Calculated properties

clean (110) face of GaAs, reaction Ga(CH3)3(g) → Ga(CH3)2* + CH3* (dissociative adsorption; Ga(CH3)2 goes to the As atom and CH3 to the Al atom) at two bonded surface atoms (bare Al and bare As), lateral cell area of 1.35 nm² / r2SCAN+rVV10 / new Ga-As bond length in the product: 2.43 Å / new C-Al bond length in the product: 1.96 Å